First-principles data

Q: What does r2SCAN+rVV10 give for MoSeS (P-3m1, no. 164)?
A: The volume is 19.5 Å³ per atom.

Task: estimate the DFT-r2SCAN result for Cu2BeSnSe4 (I-4).
Answer: energy of formation -0.48 eV per atom

Q: What does DD-RSH-CAM with spin-orbit coupling give for Y<sub>4</sub>Zr<sub>3</sub>O<sub>12</sub> (P-1, no. 2)?
A: The calculated band gap is 7.16 eV.

Q: What does DFT-r2SCAN give for a (110)-oriented surface of MnFeAl (P4/nmm, no. 129)?
A: The work function is 4.57 eV.